Simulation summary

We ran DFT (r2SCAN) on Dy2Mn3Si5 [P4/mnc] and found that its first-neighbor distance r(Mn–Si) is 2.38 angstrom and its first-neighbor distance r(Dy–Si) is 2.79 angstrom.

We ran DFT (r2SCAN) on Zr3Pd2Zn4 [Cccm] and found that its Zr 4d projected DOS at the Fermi level (states/eV per Zr atom) is 0.88, its Pd 4d projected DOS at the Fermi level (states/eV per Pd atom) is 0.17 and its Zn 3d projected DOS at the Fermi level (states/eV per Zn atom) is 0.011.

When Cs3Sb [P63/mmc] is calculated with hybrid DFT (HSE06), the theoretical band gap E$_{g}$ is 0.60 eV. As measured, Cs3Sb (cubic) has a band gap of 1.6 eV.

When CaLaInAl [F-43m] is calculated with DFT (r2SCAN), the Ca 3d projected DOS at the Fermi level (states/eV per Ca atom) is 0.44, the La 5d projected DOS at the Fermi level (states/eV per La atom) is 0.70, the La 4f projected DOS at the Fermi level (states/eV per La atom) is 0.14, the In 5s projected DOS at the Fermi level (states/eV per In atom) is 0.045, the In 5p projected DOS at the Fermi level (states/eV per In atom) is 0.41 and the Al 3p projected DOS at the Fermi level (states/eV per Al atom) is 0.50.

When GaAl(PO$_{4}$)$_{2}$ [C2] is calculated with DFT (r2SCAN), the mean Bader charge on gallium atoms is 2.07 e, the mean Bader charge on aluminum atoms is 2.60 e, the mean Bader charge on phosphorus atoms is 3.93 e and the mean Bader charge on oxygen atoms is -1.57 e.

We ran r²SCAN+rVV10 on CsNdZnTe$_{3}$ [Cmcm] and found that its Cs 5p PDOS per atom integrated over occupied states is 6.0, its centre of gravity of the occupied Cs 5p states with respect to the top of the valence band is -8.43 eV, its Nd 5d PDOS per atom integrated over occupied states is 2.0, its Zn 3d PDOS per atom integrated over occupied states is 10, its centre of gravity of the occupied Zn 3d states with respect to the top of the valence band is -6.86 eV and its Te 5s PDOS per atom integrated over occupied states is 1.8.

When K2NaBiSb2 [Ibam] is calculated with r²SCAN+rVV10, the average QTAIM atomic volume of K is 25.7 Å3, the average QTAIM atomic volume of Na is 10.9 Å3, the average QTAIM atomic volume of Bi is 34.6 Å3 and the average QTAIM atomic volume of Sb is 61.5 Å3.

When Nb$_{2}$NiZn [P4/mmm] is calculated with DFT (r2SCAN), the mean Bader charge on niobium atoms is 0.69 e, the mean Bader charge on nickel atoms is -0.83 e and the mean Bader charge on zinc atoms is -0.55 e.

When Fe2HBr6 [P-1] is calculated with r²SCAN+U+rVV10, the effective mass of holes at 4° to the b-axis is 19 m_e.

When Cu2BrCl [I-42d] is calculated with r²SCAN shifted to the HSE06 gap, the theoretical blueshift of the absorption onset from the bandgap is 0.01 eV, the lowest photon energy with direct absorption coefficient α$_{dir}$ ≥ 10 μm⁻¹ is 4.64 eV, the α$_{dir}$(589 nm) is 0.00 per μm and the limiting efficiency of a 0.5-micrometre-thick solar cell based on the direct absorption spectrum is 15.6 %.

When ZrMoP [P-62m] is calculated with DFT (r2SCAN), the shear modulus μ is 121 GPa, the Young's modulus is 303 GPa, the Poisson's ratio is 0.25, the theoretical density is 7.57 g/cm^3, the K is 206 GPa and the universal anisotropy index A^U is 0.07.

When K$_{2}$NpSnCl$_{8}$ [P2/m] is calculated with r²SCAN+U, the net spin moment is 0.25 μ_B/atom.

When K$_{3}$Zn(NO$_{3}$)Cl$_{4}$ [Pnma] is calculated with DFT (r2SCAN), the mean Bader charge on potassium atoms is 0.89 e, the mean Bader charge on zinc atoms is 1.15 e, the mean Bader charge on nitrogen atoms is 0.88 e, the mean Bader charge on chlorine atoms is -0.72 e and the mean Bader charge on oxygen atoms is -0.60 e.

We ran DFT (r2SCAN) on ZrNi$_{4}$Al$_{3}$ [R-3m] and found that its D(E$_{F}$) is 0.57 per eV per atom.

When SrCuTiSe3 [Cmcm] is calculated with DFT (r2SCAN), the c-axis electron effective mass is 0.60 m_e, the electron effective mass along [100] is 1.7 m_e and the effective electron mass in the b direction is 24 m_e.

We ran hybrid DFT (HSE06) on (NH$_{4}$)$_{4}$(CO$_{3}$)(HCO$_{3}$)$_{2}$·H$_{2}$O [Fmm2] and found that its theoretical band gap E$_{g}$ is 6.71 eV.